DFT results

Within r2SCAN+rVV10//rev-vdW-DF2, the formation of Ir(1,5-COD)* and cyclo[C(CHCH3)CHCHCHCH]* from Ir(cyclo[C(CHCH3)CHCHCHCH])(1,5-COD)* on Ir(211) (cod: 1,5-cyclooctadiene) (remark: the same calculation in rev-vdW-DF2 missed its lab check; an adsorbate's ring lies on the surface, and has nearly left its metal) is found to have a forward barrier Ea,fwd, referenced to the adsorbed reactant of 0.53 eV.
Within r2SCAN+rVV10, polar orthorhombic (Pca21) HfO2 with Mg on 6.25% of the cation sites and Nb on 12.5% of the cation sites (unstressed, disorder represented by a single Hf26Nb4Mg2O64 quasirandom cell) (remark: not checked against measurements) is found to have an a-axis length of 5.220 Å, a cell parameter b of 4.990 Å and a unit-cell dimension along the c axis of 5.028 Å.